{"compound": "cubic PbCo2Fe", "space_group": "Fm-3m", "system": "on the lattice of FeCo2Ge", "method": "TM", "density of states within about 0.2 eV of the Fermi energy [states/eV per atom]": 1.226, "avg. Fermi velocity v_F [10⁵ m/s]": 2.066, "DOS spin polarization near E_F [%]": -72.49, "maximum local spin moment [Bohr magnetons]": 2.745}
{"compound": "Ga2Te3", "space_group": "R-3m", "method": "HSE06", "density of states within about 0.2 eV of the Fermi energy [states/eV per atom]": 0.260}
{"compound": "rhombohedral MoSe2", "space_group": "R-3m", "method": "r2SCAN+rVV10", "density of states within about 0.2 eV of the Fermi energy [states/eV per atom]": 0.323, "avg. Fermi velocity v_F [10⁵ m/s]": 3.672}
{"compound": "tetragonal RhCaSi", "space_group": "P4/nmm", "method": "optPBE-vdW", "density of states within about 0.2 eV of the Fermi energy [states/eV per atom]": 0.499}
{"compound": "tetragonal GaCuO2", "space_group": "I-42d", "method": "PBEsol", "density of states within about 0.2 eV of the Fermi energy [states/eV per atom]": 0.521, "ΔE (vs. P63/mmc phase) [meV per atom]": 175.4}
{"compound": "α-Sn", "space_group": "Fd-3m", "system": "-1% uniaxial strain along [110]", "method": "PBEsol", "density of states within about 0.2 eV of the Fermi energy [states/eV per atom]": 0.070, "strain energy per atom [meV per atom]": 0.621, "uniaxial normal stress (compression negative) [GPa]": -0.495}
{"compound": "L10 AlTi", "method": "LDA", "density of states within about 0.2 eV of the Fermi energy [states/eV per atom]": 0.895, "avg. Fermi velocity v_F [10⁵ m/s]": 3.712}
{"compound": "Ca2RuRhGe2", "space_group": "P-4m2", "method": "HSE06", "density of states within about 0.2 eV of the Fermi energy [states/eV per atom]": 0.386}
{"compound": "hexagonal TaB2", "system": "+1.2% biaxial strain in the (10-10) plane", "method": "PBEsol", "density of states within about 0.2 eV of the Fermi energy [states/eV per atom]": 0.350, "avg. Fermi velocity v_F [10⁵ m/s]": 8.552, "strain energy per atom [meV per atom]": 5.248, "average in-plane normal stress (+ tensile, − compressive) [GPa]": 7.738}
{"compound": "cubic InCoMn2", "space_group": "F-43m", "system": "-1% biaxial strain in the (111) plane", "method": "PBEsol", "remark": "not the ground state", "density of states within about 0.2 eV of the Fermi energy [states/eV per atom]": 0.979, "avg. Fermi velocity v_F [10⁵ m/s]": 2.440, "DOS spin polarization near E_F [%]": -43.55, "maximum local spin moment [Bohr magnetons]": 3.310, "strain energy per atom [meV per atom]": 2.365, "average in-plane normal stress (+ tensile, − compressive) [GPa]": -2.459}
{"compound": "hexagonal InAu5", "space_group": "P-62m", "method": "WC", "density of states within about 0.2 eV of the Fermi energy [states/eV per atom]": 0.294}
{"compound": "fluorite-type CoSi2", "method": "r2SCAN+rVV10", "density of states within about 0.2 eV of the Fermi energy [states/eV per atom]": 0.323, "avg. Fermi velocity v_F [10⁵ m/s]": 7.879}
{"compound": "tetragonal NiCoHfSi2", "space_group": "I-4m2", "method": "HSE12", "density of states within about 0.2 eV of the Fermi energy [states/eV per atom]": 0.213, "DOS spin polarization near E_F [%]": 12.41, "maximum local spin moment [Bohr magnetons]": 1.610}
{"compound": "orthorhombic V2ScN2", "space_group": "Immm", "method": "r2SCAN", "density of states within about 0.2 eV of the Fermi energy [states/eV per atom]": 0.467, "intraband plasma frequency ω_p (isotropic average) [eV]": 4.026, "⟨ρλ⟩ (orientational average) [10⁻¹⁶ Ω m²]": 12.99}
{"compound": "chi-Co3W", "system": "-3% biaxial strain in the (0001) plane, other dimensions held", "method": "r2SCAN", "density of states within about 0.2 eV of the Fermi energy [states/eV per atom]": 0.599, "DOS spin polarization near E_F [%]": 16.40, "maximum local spin moment [Bohr magnetons]": 0.650, "strain energy per atom [meV per atom]": 50.73, "average in-plane normal stress (+ tensile, − compressive) [GPa]": -25.81}
{"compound": "HfTiGe4", "space_group": "Amm2", "system": "-2.4% biaxial strain in the (001) plane", "method": "HSE06", "density of states within about 0.2 eV of the Fermi energy [states/eV per atom]": 0.257, "strain energy per atom [meV per atom]": 17.15, "average in-plane normal stress (+ tensile, − compressive) [GPa]": -7.112}
{"compound": "rhombohedral Sn2Ni3Cu2", "space_group": "R-3m", "method": "r2SCAN+rVV10", "density of states within about 0.2 eV of the Fermi energy [states/eV per atom]": 0.466}
{"compound": "cubic GaCa3O", "space_group": "Pm-3m", "system": "-0.8% biaxial strain in the (001) plane", "method": "TM", "density of states within about 0.2 eV of the Fermi energy [states/eV per atom]": 0.688}
{"compound": "rhombohedral Ga3Zn3Hf", "space_group": "R-3m", "method": "PBEsol", "density of states within about 0.2 eV of the Fermi energy [states/eV per atom]": 0.292, "isotropic shear modulus μ (Hill approximation) [GPa]": 51.05, "Hill-averaged Young's modulus [GPa]": 128.5, "c11 [GPa]": 189.4, "c12 [GPa]": 57.84, "c13 [GPa]": 38.45}
{"compound": "trigonal PdAu2Mg6", "space_group": "P-3m1", "method": "r2SCAN", "density of states within about 0.2 eV of the Fermi energy [states/eV per atom]": 0.285}
{"compound": "monoclinic NbSi3C4", "space_group": "Cm", "method": "GFN1-xTB (tight binding)", "density of states within about 0.2 eV of the Fermi energy [states/eV per atom]": 0.780}
{"compound": "LuMn2Sb2", "space_group": "P-3m1", "method": "HSE06", "density of states within about 0.2 eV of the Fermi energy [states/eV per atom]": 0.413, "maximum local spin moment [Bohr magnetons]": 4.341}
{"compound": "rhombohedral ZnCAs2", "space_group": "R-3m", "method": "PBEsol+D3(BJ)", "density of states within about 0.2 eV of the Fermi energy [states/eV per atom]": 0.444, "avg. Fermi velocity v_F [10⁵ m/s]": 7.441}
{"compound": "monoclinic In4PtPd3", "space_group": "Pm", "method": "PBEsol", "density of states within about 0.2 eV of the Fermi energy [states/eV per atom]": 0.409}
{"compound": "hexagonal Cr3Ta4", "space_group": "P6/mmm", "method": "LDA", "density of states within about 0.2 eV of the Fermi energy [states/eV per atom]": 0.808}
{"compound": "trigonal CV2", "space_group": "P-3m1", "system": "-2.4% uniaxial strain along [11-20]", "method": "LDA", "density of states within about 0.2 eV of the Fermi energy [states/eV per atom]": 0.542, "strain energy per atom [meV per atom]": 6.964, "uniaxial normal stress (compression negative) [GPa]": -9.317}
{"compound": "hcp Ni", "space_group": "P63/mmc", "system": "+1.5% shear strain between [1-100] and [11-20]", "method": "MGGAC", "density of states within about 0.2 eV of the Fermi energy [states/eV per atom]": 1.019, "avg. Fermi velocity v_F [10⁵ m/s]": 3.677, "DOS spin polarization near E_F [%]": -72.68, "maximum local spin moment [Bohr magnetons]": 0.714, "experimental value": "unstrained Ni (fcc, Fm-3m): ordered moment 0.6 μB (for Ni, 0 K, neutron diffraction)"}
{"compound": "orthorhombic Au5Pd", "space_group": "Cmmm", "system": "on the lattice of NiAu5", "method": "PBEsol", "density of states within about 0.2 eV of the Fermi energy [states/eV per atom]": 0.320}
{"compound": "orthorhombic V2TaSi6", "space_group": "C222", "method": "HISS", "density of states within about 0.2 eV of the Fermi energy [states/eV per atom]": 0.295}
{"compound": "cubic SnLa3O", "space_group": "Pm-3m", "system": "-1.6% biaxial strain in the (001) plane", "method": "PBEsol", "density of states within about 0.2 eV of the Fermi energy [states/eV per atom]": 0.950, "strain energy per atom [meV per atom]": 6.591, "average in-plane normal stress (+ tensile, − compressive) [GPa]": -2.758}
{"compound": "rhombohedral Ag2Sc2C", "space_group": "R-3m", "method": "PBEsol", "density of states within about 0.2 eV of the Fermi energy [states/eV per atom]": 0.470, "isotropic shear modulus μ (Hill approximation) [GPa]": 38.52, "Hill-averaged Young's modulus [GPa]": 101.9, "c11 [GPa]": 147.1, "c12 [GPa]": 68.11, "c13 [GPa]": 66.93}
{"compound": "trigonal CuNb2CS2", "space_group": "P3m1", "method": "HSE06", "density of states within about 0.2 eV of the Fermi energy [states/eV per atom]": 0.180}